Formula & Symmetry & Functional & Bulk modulus [GPa] \\
\hline
MgY$_{2}$SiN$_{4}$ & I-42m & PBEsol & 123 \\